Computed values

At the BLYP level, the (101) surface of LaMn2Si2 (I4/mmm) (slab thickness = 11.1 Å) (remark: doubtful: it includes the strain energy of another functional's geometry) shows a surface energy of 1.2 J/m2.
At the MACE-MPA-0 (machine-learned potential) level, the (010) surface of Ta2VCN2 (Amm2) (slab thickness = 13.6 Å) shows a surface energy of 2.7 J/m2.
At the PBE level, the (100) surface of SrAl4 (I4/mmm) (8.9 Å film) shows a surface energy of 0.8 J/m2.
At the LDA level, the (110) surface of ThS (thorium monosulphide) (Fm-3m) (slab thickness = 8.0 Å) shows a surface energy of 1.6 J/m2.
At the PBE level, the (100) surface of NaMnP (P4/nmm) (7.4 Å film) (remark: doubtful: it includes the strain energy of another functional's geometry) shows a surface energy of 0.9 J/m2.
At the SevenNet-0 (machine-learned potential) level, the (010) surface of ordered Hf0.5Ti0.5Si (Pmc21) (slab thickness = 5.1 Å) shows a surface energy of 2.0 J/m2.
At the PBE level, the (110) surface of Li2MgTl (Fm-3m) (slab thickness = 4.7 Å) (remark: doubtful: it includes the strain energy of another functional's geometry) shows a surface energy of 0.5 J/m2.
At the r²SCAN+rVV10 level, the (11-20) surface of Ga2NAs (P3m1) (slab thickness = 7.1 Å) (remark: doubtful: it includes the strain energy of another functional's geometry) shows a surface energy of 0.3 J/m2.
At the r2SCAN level, the (100) surface of anatase-type SnO2 (I41/amd) (4.0 Å film) (remark: doubtful: it includes the strain energy of another functional's geometry) shows a surface energy of 1.1 J/m2.
At the PBE level, the (101) surface of La2Ni2In (P4/mbm) (slab thickness = 6.9 Å) shows a surface energy of 1.0 J/m2.
According to PET-OMAD-S (machine-learned potential), the (010) surface of Al4P2AsSb (Cm) (slab thickness = 8.1 Å) has a surface energy of 0.7 J/m2.
At the SevenNet-l3i5 (machine-learned potential) level, the (010) surface of ordered Hf0.5Zr0.5O2 (Pmmn) (slab thickness = 3.6 Å) shows a surface energy of 0.8 J/m2.
At the PET-MAD-S 1.6 (machine-learned potential) level, the (11-20) surface of Li2CuAlAs2 (R3m) (6.2 Å film) shows a surface energy of 0.6 J/m2.
At the PBEsol level, the (001) surface of GaAl2 (C2/c) (slab thickness = 4.6 Å) shows a surface energy of 0.8 J/m2.
According to vdW-DF-C09, the (11-20) surface of ordered Hf0.5Zr0.5N (P-6m2) (slab thickness = 7.9 Å) (remark: doubtful: it includes the strain energy of another functional's geometry) has a surface energy of 3.2 J/m2.
At the PBEsol level, the (001) surface of MgCuAl2 (Cmcm) (slab thickness = 14.2 Å) shows a surface energy of 1.6 J/m2.
According to LDA, the (11-20) surface of NaCrSSe (R3m) (slab thickness = 5.5 Å) (remark: doubtful: it includes the strain energy of another functional's geometry) has a surface energy of 1.0 J/m2.
At the PBEsol level, the (11-20) surface of ordered In0.5Ga0.5Sb (P3m1) (slab thickness = 6.8 Å) (remark: doubtful: it includes the strain energy of another functional's geometry) shows a surface energy of 0.4 J/m2.
At the PBE level, the (11-20) surface of AgAlS2 (P3m1) (12.2 Å film) (remark: doubtful: it includes the strain energy of another functional's geometry) shows a surface energy of 0.3 J/m2.
According to PBEsol, the (100) surface of Cd3SSeTe (Imm2) (8.9 Å film) (remark: doubtful: it includes the strain energy of another functional's geometry) has a surface energy of 0.3 J/m2.
Experimentally, Mo (bcc, Im-3m) has a mean surface energy of 2.2 J/m². According to r2SCAN, the (111) surface of body-centered cubic molybdenum (slab thickness = 6.3 Å) has a surface energy of 3.4 J/m2.
According to SevenNet-l3i5+D3(BJ) (machine-learned potential), the (010) surface of Ba2LaNbO6 (C2/m) (slab thickness = 6.1 Å) has a surface energy of 1.0 J/m2.
At the PBEsol level, the (10-10) surface of wurtzite InN (P63mc) (9.2 Å film) shows a surface energy of 1.4 J/m2.
According to PBEsol, the (11-20) surface of Ti2C (R-3m) (4.6 Å film) (remark: doubtful: it includes the strain energy of another functional's geometry) has a surface energy of 3.3 J/m2.
According to MACE-MPA-0 (machine-learned potential), the (100) surface of GaPO4 (gallium(III) phosphate) (I-4) (slab thickness = 9.9 Å) has a surface energy of 0.9 J/m2.
According to PET-MAD-S 1.6 (machine-learned potential), the (110) surface of chalcopyrite zinc tin antimonide (slab thickness = 4.4 Å) has a surface energy of 0.5 J/m2.
At the PBE level, the (010) surface of PtNiGe2 (Pmc21) (slab thickness = 6.1 Å) shows a surface energy of 1.5 J/m2.
According to LDA, the (11-20) surface of Ni2AsI (P-6m2) (slab thickness = 7.5 Å) has a surface energy of 0.7 J/m2.
At the PBEsol level, the (100) surface of ordered Ge0.5Si0.5O2 (Pmn21) (slab thickness = 8.3 Å) shows a surface energy of 2.3 J/m2.
In experiments on Fe (bcc, Im-3m), the mean surface energy is 2.1 J/m². According to LDA, the (001) surface of bcc elemental iron (Im-3m) (slab thickness = 14.2 Å) (remark: doubtful: it includes the strain energy of another functional's geometry) has a surface energy of 3.6 J/m2.
According to r2SCAN, the (100) surface of TiSi2-type titanium digermanide (slab thickness = 8.7 Å) has a surface energy of 1.5 J/m2.
At the PBE level, the (110) surface of HfZr2Ti2N5 (I4/mmm) (6.7 Å film) shows a surface energy of 1.3 J/m2.